LDA predicts that a neutral H interstitial in AgCu4Zn8 (C2/m) (26-atom cell) has an average DOS within approximately ±0.4 eV of the Fermi level of 0.179 states/eV per atom.
HSEsol gives the (101) Sc3Ru2Pt surface (No. 123) (film thickness 12.2 Å) a WF of 3.35 eV.